Computed values

* ZrNiC in P-62m: r2SCAN unscreened Drude plasma energy 1.73 eV, lowest principal unscreened plasma frequency 1.43 eV, energy of the lowest-lying plasmon 18.45 eV, solar energy absorption of an opaque layer 51 %, daylight transmission at 10 nm thickness 27 %, width of the hyperbolic frequency range 0.00 eV
* Zr$_{4}$Rh$_{5}$Ir in C2/m, monoclinic: r2SCAN 4d orbital population per Zr atom (occupied states) 2.9, occupied Zr 4d band centre relative to E$_{F}$ -3.18 eV, 4d orbital population per Rh atom (occupied states) 8.3, occupied Rh 4d band centre relative to E$_{F}$ -2.93 eV, 5d orbital population per Ir atom (occupied states) 8.0, occupied Ir 5d band centre relative to E$_{F}$ -3.14 eV
* Sc2Co3Ga4 in Fmmm: r2SCAN average net Bader charge per Sc atom 1.51 e, average net Bader charge per Co atom -0.52 e, average net Bader charge per Ga atom -0.36 e
* YRh$_{3}$As in I4mm, tetragonal: r2SCAN cell volume per atom 17.2 Å³ per atom
* Rb$_{4}$OI$_{2}$ in I4/mmm, tetragonal: r2SCAN+rVV10 average net Bader charge per Rb atom 0.79 e, average net Bader charge per O atom -1.51 e, average net Bader charge per I atom -0.82 e
* Nb$_{3}$Si in I$\bar{4}$, tetragonal: r2SCAN shear modulus 67.6 GPa, modulus of elasticity in tension 181 GPa, Poisson's ratio (μ) 0.34, mass per unit volume 7.47 g/cm3, bulk modulus of elasticity 185 GPa, universal elastic anisotropy index 0.67; vs measured: Nb3Si (hexagonal): density 7.8 g/cm³
* C8H12O2S in P21: r2SCAN+rVV10 ΔE$_{f}$ -0.20 eV/atom
* Ba2ZnB2S6 in C2/m: r2SCAN 5p orbital population per Ba atom (occupied states) 6.0, occupied Ba 5p band center relative to the valence band maximum -12.19 eV, 3d orbital population per Zn atom (occupied states) 10, occupied Zn 3d band center relative to the valence band maximum -6.75 eV, 2p orbital population per B atom (occupied states) 2.3, 3p orbital population per S atom (occupied states) 4.9
* Ag12SnTe7 in R-3: r2SCAN+rVV10 calculated band gap 0.06 eV
* C$_{19}$H$_{16}$N$_{2}$O$_{2}$ in P$\bar{1}$, triclinic: r2SCAN + SOC valence-band spin-splitting energy 0.00 meV, spin-splitting parameter α of the valence band 0.00 eV Å, energy separation of the spin-split conduction bands 0.00 meV, spin-splitting parameter α of the conduction band 0.00 eV Å
* K2BiInBr6 in R3: r2SCAN+rVV10 cell volume per atom 37.7 Å³ per atom
* Ti$_{4}$AuSnC$_{2}$ in P$\bar{6}$m2, hexagonal: r2SCAN cell volume per atom 14.4 Å³ per atom